* La₂Rh₂Ge (C2/c, No. 15): r2SCAN (remark: metallic, and in good metals electrons carry most of the heat) PBEsol Wiedemann-Franz electronic thermal conductivity κ_el at room temperature 5.2 W m-1 K-1, B/G ratio 4.02, longitudinal sound velocity 3.85 km/s, shear-wave speed c_s 1.67 km/s, average sound velocity 1.88 km/s, Debye temperature 200 K, minimum lattice thermal conductivity 0.51 W m-1 K-1
* Mg₃TiO₂(BO₃)₂ (Pmc2₁, No. 26): r2SCAN E above hull 10 meV/atom, cohesive energy of the solid 6.19 eV per atom, mass density 3.33 g cm⁻³; vs observed: Mg3TiO2(BO3)2 (warwickite, Pnma): density 3.35 g/cm³
* Sc₂MnNi₃ (P6₃/mmc, No. 194): r2SCAN d_NN(Ni–Ni) 2.43 Å, nearest-neighbour bond length d(Mn–Ni) 2.47 Å, nearest-neighbour bond length d(Sc–Ni) 2.84 Å
* Na3Ce2ScSe6 (C2/m): r2SCAN+rVV10 effective electron mass at 7° to the [101̄] direction 1.2 m_e, electron mass transverse to that direction 0.83 m_e
* CoSnS (Pmn2₁, No. 31): HSE06 computed fundamental gap including spin–orbit effects 0.00 eV
* ZrRhP (P21/m): r2SCAN volume per atom 15.3 Å³ per atom
* Hf2Co3 (Cmce): r2SCAN maximum spin moment within an atomic sphere 1.73 μ_B, relative energy of the lowest-lying non-altermagnetic spin structure (lowest altermagnet taken as zero) -44 meV per magnetic atom
* C₃H₁₂B₅NO₁₀ (P1̄, No. 2): r2SCAN+rVV10 nearest-neighbour bond length d(H–O) 0.97 Å, nearest-neighbour bond length d(H–N) 1.02 Å, nearest-neighbour bond length d(C–H) 1.08 Å, nearest-neighbour bond length d(B–O) 1.35 Å
* Cs₂PoO₃ (P321, No. 150): r2SCAN with spin–orbit coupling valence-band spin splitting 2 meV, conduction-band spin splitting 0.00 meV
* B19 MoPt: r2SCAN imaginary dielectric function ε_2 (interband only) at 3 eV 28, imaginary dielectric function ε_2 (interband only) at 5 eV 12
* V₄SiAs₂ (I4/mcm, No. 140): r2SCAN d_NN(Si–Si) 2.29 Å, nearest-neighbour bond length d(V–Si) 2.47 Å, nearest-neighbour bond length d(V–As) 2.55 Å
* C₂₄H₄₆Cl₂P₂Pd (P1̄, No. 2): r2SCAN with spin–orbit coupling valence-band spin splitting 0.00 meV, k-linear spin-splitting coefficient of the valence band 0.00 eV Å, conduction-band spin splitting 0.00 meV, SOC-induced spin-splitting parameter α (conduction band) 0.00 eV Å